At the r²SCAN level, Ti2TaPtN (P4/mmm) shows an ε″ (interband, 3 eV) of 11 and an ε″ (interband, 5 eV) of 9.3.

At the r²SCAN+rVV10 level, MnRuSe2 (P-4m2) shows an elastic constant C11 of 91.6 GPa, an elastic constant C12 of 41.7 GPa, an elastic constant C13 of 16.9 GPa, an elastic constant C33 of 38.2 GPa, an elastic constant C44 of 15.6 GPa and an elastic constant C66 of 61.9 GPa.

At the r²SCAN level, Th4Ge3N2 (C2/m) shows a resistivity–mean free path product along the worst axis of 357 ×10⁻¹⁶ Ω m².

At the r²SCAN level, GdCu4Ag (F-43m) shows a volume-normalised absorption cross-section of a small spherical particle in water over 400–700 nm of 20 μm²/μm³ and a volume-normalised absorption cross-section of a small spherical particle in water over 700–1350 nm of 7.2 μm²/μm³.

According to r²SCAN, InPtF6 (P-1) has an elastic constant C24 of -16.1 GPa, an elastic constant C25 of -1.8 GPa, an elastic constant C26 of 1.0 GPa, an elastic constant C34 of -7.1 GPa, an elastic constant C35 of 3.4 GPa and an elastic constant C36 of -1.9 GPa.

According to HSE, MnGe13Si17P (Pm) has a theoretical smallest direct band-gap energy E_g,dir of 0.85 eV.

At the r²SCAN level, PdHf (Cmcm) shows a size of the Pd NMR quadrupolar coupling C_Q of 168 MHz and a highest-frequency Pd NQR line of 49.6 MHz.

According to r²SCAN, Bi3IrO7 (P-1) has a K_0 of 88 GPa.

At the r²SCAN+rVV10 level, Bi2In2Sr2Sb (C2/m) shows a formation energy from the elements of -0.58 eV per atom.

At the r²SCAN+rVV10 level, SrLiCsCl4 (P2_1/m) shows an E_hull of 28 meV per atom, an atomisation energy per atom of 3.89 eV per atom and a density of 3.07 g/cm3.

At the r²SCAN with spin–orbit coupling level, La2SnO2S3 (Pnma) shows a valence-band spin-splitting energy of 0.00 meV, a valence-band linear Rashba/Dresselhaus spin-splitting coefficient of 0.00 eV Å, a conduction-band spin splitting Δ_c of 0.00 meV and a conduction-band spin-splitting coefficient α of 0.00 eV Å.

According to r²SCAN+rVV10, MgAsSe3 (R-3) has an electron effective mass in the ab plane of 0.42 m_e.

According to r²SCAN, InZn2Rh5B2 (P4/mbm) has an average imaginary part of the interband relative permittivity (800–2500 nm) of 30.

At the r²SCAN level, Zn2TiMg (P4/mmm) (remark: metallic, and in good metals electrons carry most of the heat) shows a B/G ratio of 1.61, a longitudinal speed of sound of 5.40 km/s, a S-wave velocity V_S of 3.15 km/s, an average acoustic velocity of 3.49 km/s, a Θ_D of 411 K and a minimum lattice thermal conductivity of 1.0 W/(m·K).

At the r²SCAN level, Al9La5 (R-3m) shows an elastic constant C11 of 123 GPa, an elastic constant C12 of 33.7 GPa, an elastic constant C13 of 41.1 GPa, an elastic constant C33 of 106 GPa, an elastic constant C44 of 41.6 GPa and an elastic constant C14 of -1.0 GPa.

According to r²SCAN, CaYb(CN2)Cl2 (Cm) has an electric field gradient V_zz at Ca of 1.18 ×10²¹ V/m², an EFG asymmetry parameter η at the Ca site of 0.76, a size of the Ca NMR quadrupolar coupling C_Q of 1.16 MHz, a highest-frequency Ca NQR line of 0.234 MHz, an electric field gradient V_zz at Yb of 5.89 ×10²¹ V/m² and an EFG asymmetry parameter η at the Yb site of 0.58.